Calculated properties

octafluorocyclobutane adsorbed on bare TiN(111), ending in Ti, coverage 1.08 per nm², intact
functional: r2SCAN+rVV10
remark: the slab's magnetism is unchecked; the slab's magnetism is probably much exaggerated; at best metastable, as a reacted form is lower in r2SCAN+rVV10
shortest adsorbate-surface F(ads)···Ti(surf) contact (non-bonded): 3.12 Å

lone Mo adatom on stepped Mg(0001) at the B step (triangular microfacet)
functional: transition-state theory on RPBE with r2SCAN+rVV10's prefactor
remark: the same calculation in r2SCAN+rVV10 missed its lab check on barriers; the adatom is metastable, as it's lower once it enters or rearranges the surface; functionals disagree on its spin; the prefactor is assumed, and may be tenfold off; only a scale, as the barrier is under 3 kT
single-path rate of adatom descent at the step via atomic exchange at 25 °C: 6.7e+11 s⁻¹
single-path rate of adatom descent at the step via atomic exchange at 100 °C: 7.3e+11 s⁻¹
single-path rate of adatom descent at the step via atomic exchange at 250 °C: 7.9e+11 s⁻¹
single-path rate of adatom descent at the step via atomic exchange at 400 °C: 8.3e+11 s⁻¹